Calculations on the reaction Me-amd* → CH3NC(CH3)NCH2* + H* on Rh(111) (Me-amd: N,N'-dimethylacetamidinate) with harmonic transition-state theory on r2SCAN+rVV10//rev-vdW-DF2 (remark: the same calculation in rev-vdW-DF2 missed its lab check on barriers; the slab's lower magnetic state isn't used) yield a lg(k_fwd/s⁻¹) at 200 °C of 9.9, a lg(k_fwd/s⁻¹) at 300 °C of 10.5, a lg(k_fwd/s⁻¹) at 400 °C of 10.9 and a lg(k_rev/s⁻¹) at 300 °C, site-normalised, unit coverages of 5.6.
With RPBE on rescaled PBEsol geometries, we obtain for the (6 1̄ 1)-oriented surface of NiAl (Pm3̄m) (unreconstructed, vicinal to Al-ended (100), lowest-energy edge termination in PBEsol at midway chemical potentials, whose least coordinated atom is Al with 7 neighbours, with 1 fewer Al atom per period than the crystal and its terraces would have) (remark: not checked against measurements) an E_vac − EF of 4.04 eV.
With HSE06-D3(BJ)//r2SCAN+rVV10, we obtain for the reaction Hf* + 4 Cl* → Hf vacancy + HfCl4(g) at a top Hf atom (originally bonded to 4 O and 3 Cl) on chlorinated monoclinic HfO₂(1̄11) surface at a Cl coverage of 9.2 nm⁻² (1.31 nm² surface cell) (remark: not checked against measurements; includes the strain of a crowded layer; may include a rearrangement of the surface) a desorption energy of the volatile etch product of 1.88 eV.
With r2SCAN-D4/SMD//B3LYP-D4, we obtain for the aqueous oxidation of the Si-H bond of Si(SiH3)2F-H (a cluster model of silicon) by H2O2 with HF (3 further explicit waters, etchant at 1 mol/L, its parts already together, one-step oxidation) (remark: this method missed its lab check; the change with temperature is unreliable) a log10 k (Eyring, per bond, k in s⁻¹, 80 °C, 1 M preassociated etchant) of 2.3.
With DFT (r2SCAN), we obtain for Al on Ga's site next to interstitial O in InGaZnO4 (P2/m) (Ga and Zn ordered in rows, charge 0, Cs symmetry, local vibrational mode: the highest of 2, mainly a stretch of O-O) a fraction of the mode's kinetic energy on one O atom 1.45 Å from the defect O atom of 0.53 and a fraction of the mode's kinetic energy localized on the defect's O atom of 0.46.
Calculations on the aqueous cleavage of the Hf-O bond of Hf(OH)3-OAl(OH)2(H2O) (a cluster model of doped or mixed HfO2) by HF2⁻ (microsolvated by 3 extra waters, 1 mol/L etchant, metal binds the entering ligand first) with ωB97M-V/C-PCM//B3LYP-D4 (remark: this method missed its lab check; includes the metal's uptake of water; the metal may hold too few waters; forms with a further bridge, which can be much lower, were left out) yield a product-complex free energy at 25 °C, referenced to the free reactants of -166.7 kJ/mol.
With binary-encounter-Bethe (BEB) theory on Hartree-Fock orbitals with an ωB97M-V threshold, we obtain for gaseous SrMe2 (name: dimethylstrontium) (remark: not checked against measurements) an electron-impact TICS at 8 eV of 0.272 Å², an electron-impact TICS at 10 eV of 1.39 Å², an electron-impact TICS at 12 eV of 2.44 Å², an electron-impact TICS at 15 eV of 4.52 Å², an electron-impact TICS at 20 eV of 7.37 Å² and an electron-impact TICS at 30 eV of 10.5 Å².
With ωB97M-V//PBE0-D3(BJ), we obtain for the gas-phase reaction GaF3(thf) → GaF3 + THF (thf: tetrahydrofuran) (remark: this method missed its lab check) a BDE at 298 K of 136.1 kJ/mol, a free energy change ΔG for the reaction at 298 K, 1 bar of 92 kJ/mol, a free energy change ΔG for the reaction at 500 K, 1 bar of 61 kJ/mol and a free energy change ΔG for the reaction at 700 K, 1 bar of 30 kJ/mol.
With r2SCAN+rVV10, we obtain for a lone Mo adatom on an Ag-doped Mo(110) surface (1/4 of top-layer sites substituted) (remark: this method missed its lab check on metal adatoms; the added element's arrangement is assumed) an adsorption energy referenced to the isolated gas-phase atom (negative if bound) of -4.845 eV.
Calculations on the formation of the AlHI⁺/H⁻ ion pair in electron collisions with free AlH₂I molecules with PBE0-D3(BJ)//ωB97X-D3(BJ) (remark: not checked against measurements) yield a thermochemical threshold at 0 K of 9.92 eV.
Calculations on lanthanum-doped wurtzite Al₀.₇₅Sc₀.₂₅N (16.7% of cation sites) ((0001) film, εxx = εyy = +1%, single SQS cell (Al₂₈Sc₁₂La₈N₄₈)) with r2SCAN+rVV10 yield a CN_eff(N) of 3.4 and a mean bond length around N of 1.979 Å.
Calculations on a shorted capacitor of tetragonal (P4mm) KNbO3 (001) between SrO-ended SrMoO3(001) electrodes (17 cation planes thick, ending in NbO2, cubic perovskite SrMoO3 strained to fit the film, abrupt single-domain model) with RPBE on r2SCAN+rVV10 geometries (remark: the same calculation in HSE06 missed its lab check; sensitive to the k-mesh; carriers spilled into the film in r2SCAN+rVV10, so barriers and fields reflect a pinned band edge, not the interface; rough, as the potential in the film isn't linear) yield an n-type SBH (polarization away from the interface) of -0.39 eV, an electron barrier height for polarization directed toward the interface of -0.40 eV, a hole barrier height for polarization directed away from the interface of 2.01 eV and a hole SBH at the interface on the head side of the polarization vector of 2.02 eV.
Calculations on the transition state of the gas-phase reaction RuO4 + B(OH)(OSiH3)2 → RuO3(OB(OSiH3)2)(OH) (singlet path; second reactant: a molecular model of boron's hydroxyl; surface modeled: silica) with ωB97X-D3(BJ) yield a breaking H–O bond length of 1.29 Å, a Mayer bond order for the H-O bond being cleaved of 0.33, a bond-forming Ru···O distance of 2.22 Å, a Mayer's bond order for the nascent ruthenium-oxygen bond of 0.45, a bond-forming H···O distance of 1.14 Å and a Mayer's bond order for the nascent hydrogen-oxygen bond of 0.61.
Calculations on the etch step (*Si)SiF3 + F(g) → *Si• + SiF4(g) (F• breaking the last Si-Si back bond; once the site has reacted with 2 HF) on silicon (100)-(2×1) with a single hydrogen on each dimer atom (1.18 nm² surface cell) with r2SCAN+rVV10 yield a zero-point energy correction to the reaction energy, from separated reactants to separated products of 0.05 eV.
With detailed balance with unit sticking on rev-vdW-DF2, we obtain for ring fragment cyclo[CH(SiCl₃)CHCHCHCH] adsorbed on the Si-terminated TaSi₂(101̄2) facet (remark: this method missed its lab check on binding energies) a log10 of the rate constant for desorption in s⁻¹ at 200 °C of 6.0, a log10 of the rate constant for desorption in s⁻¹ at 300 °C of 8.3 and a log10 of the rate constant for desorption in s⁻¹ at 400 °C of 9.9.
With PBEsol on rescaled r2SCAN geometries, we obtain for an additional Cl atom in a-WN (in one cell, at the highest saddle of the easiest endless path, with nearby atoms W 2.18, N 2.28, W 2.41, W 2.68 Å away, without zero-point energy) (remark: not checked against measurements; for H in metallic glasses such barriers are mostly above the measured ones; a learned potential made the glass) an Ea for permeation from Cl₂(g) per atom of 4.76 eV.